- a-Al2O3 (7.2 F/nm²), surface Al atom (bonded to 4 O, and to F of the adsorbate; 3.0 Å below the adsorbate-free surface's top heavy atom) beside reacted HF (split into F (on Al) and H (on O)), surface coverage 0.90 nm⁻²: PBEsol ΔSCF on r2SCAN+rVV10 geometries (remark: its lab check passed, but had no case like this; one small patch, and a learned potential made the glass; the surface is metastable, as it has a lower form; other products may be lower) core-level Al 2p3/2 binding-energy shift (relative to the substrate's own line) 0.67 eV
- bare RuAl(110) surface, surface Al atom (bonded to 6 Ru and 3 Al, and to F of the adsorbate; level with the adsorbate-free surface's top heavy atom) beside reacted CF2 (split into CF (on Ru) and F (on Al)), surface coverage 1.00 nm⁻²: r2SCAN ΔSCF on r2SCAN+rVV10 geometries (remark: its lab check passed, but had no case like this; other products may be lower) core-level Al 2p3/2 binding-energy shift (relative to the substrate's own line) 1.13 eV, initial-state part of the Al 2p3/2 shift (relative to the substrate's own line) 0.99 eV, final-state (screening) part of the Al 2p3/2 shift (relative to the substrate's own line) 0.14 eV
- bare NiAl(110) surface, surface Al atom (bonded to 6 Ni and 2 Al, and to O of the adsorbate; 0.2 Å above the adsorbate-free surface's top heavy atom) beside intact adsorbed hexafluoroacetylacetone (enol), surface coverage 1.08 nm⁻²: r2SCAN ΔSCF on r2SCAN+rVV10 geometries (remark: its lab check passed, but had no case like this) core-level Al 2p3/2 binding-energy shift (relative to the substrate's own line) 0.44 eV, initial-state part of the Al 2p3/2 shift (relative to the substrate's own line) 0.45 eV, final-state (screening) part of the Al 2p3/2 shift (relative to the substrate's own line) -0.01 eV